Simulation summary

aqueous [CrO2(H3SiO4)(OH)], tetrahedral, singlet, ligand bound by 1 O, protonated at O ×3; ligand, in any protonation state: silicate | B3LYP-D4/C-PCM with no outer waters | O-H bond length of the most positive H: 0.978 Å | zero-point energy: 177.0 kJ/mol | coordination number of Cr: 4
[Ga(CH3N5)(OH)(H2O)4]²⁺ complex in water, octahedral, singlet, ligand bound by 1 ring N, protonated at ring N; ligand, in any protonation state: 5-aminotetrazolate | B3LYP-D4/C-PCM with no outer waters | O-H bond length of the most positive H: 0.973 Å | zero-point energy: 471.9 kJ/mol | coordination number of Ga: 6
[NiF3(H2O)3] in aqueous solution, octahedral coordination, spin doublet | B3LYP-D4/C-PCM with no outer waters | O-H bond length of the most positive H: 0.975 Å | zero-point energy: 213.1 kJ/mol | coordination number of Ni: 6
aqueous [AlF2(OH)(H2O)3], octahedral, singlet | B3LYP-D4/C-PCM with no outer waters | O-H bond length of the most positive H: 0.971 Å | zero-point energy: 243.0 kJ/mol | coordination number of Al: 6
[Mn(NO3)(OH)(H2O)4] in aqueous solution, octahedral, sextet, ligand bound by 1 O; ligand, in any protonation state: nitrate | B3LYP-D4/C-PCM with no outer waters | O-H bond length of the most positive H: 0.971 Å | zero-point energy: 324.2 kJ/mol | coordination number of Mn: 6
[Fe(OH)2(H2O)3] in aqueous solution, distorted trigonal bipyramidal, quintet | B3LYP-D4/C-PCM with no outer waters | O-H bond length of the most positive H: 0.971 Å | zero-point energy: 250.6 kJ/mol | coordination number of Fe: 5
aqueous [Cd(SO4)(H2O)5], octahedral, singlet, ligand bound by 1 sulfuryl O; ligand, in any protonation state: sulfate | B3LYP-D4/C-PCM with no outer waters | O-H bond length of the most positive H: 0.971 Å | zero-point energy: 362.6 kJ/mol | coordination number of Cd: 6
[InF5(H2O)]²⁻ dianion in the aqueous phase, octahedrally coordinated, singlet spin state | B3LYP-D4/C-PCM with no outer waters | O-H bond length of the most positive H: 0.972 Å | zero-point energy: 82.3 kJ/mol | coordination number of In: 6
[InI(H2O)5]²⁺ complex in water, octahedrally coordinated, singlet spin state | B3LYP-D4/C-PCM with no outer waters | O-H bond length of the most positive H: 0.974 Å | zero-point energy: 327.4 kJ/mol | coordination number of In: 6
[Co(NH3)2(H2O)4]³⁺(aq), octahedrally coordinated, singlet spin state | B3LYP-D4/C-PCM with no outer waters | O-H bond length of the most positive H: 0.976 Å | zero-point energy: 490.5 kJ/mol | coordination number of Co: 6
aqueous [Co(OH)4(H2O)2]⁻, octahedral, singlet | B3LYP-D4/C-PCM with no outer waters | O-H bond length of the most positive H: 0.973 Å | zero-point energy: 269.7 kJ/mol | coordination number of Co: 6
[Cu(C2H7NO)2]⁺(aq), linear, singlet, ligand bound by 2 amine N, protonated at alcohol O ×2; ligand, in any protonation state: ethanolamine | B3LYP-D4/C-PCM with no outer waters | O-H bond length of the most positive H: 0.969 Å | zero-point energy: 530.6 kJ/mol | coordination number of Cu: 2